Calculated properties

## HfZrSeS5 (Pm)
r2SCAN results
Raman shift of the strongest line above 50 cm⁻¹: 419 cm^-1
Raman efficiency of the most intense line above 50 cm⁻¹: 9024.4 10⁻⁹ per cm and steradian
combined scattering efficiency of all Raman peaks above 50 cm⁻¹ (longitudinal optical phonons omitted): 17803.0 10⁻⁹ per cm and steradian
integrated intensity of the strongest Raman mode normalized to the total spectral area: 51 %
highest Γ-point phonon frequency without LO–TO splitting: 534 cm^-1